DFT results

1. calcium lead bromide CaPb2Br6 (C2/m): r2SCAN+rVV10 formation energy from the elements -1.67 eV atom⁻¹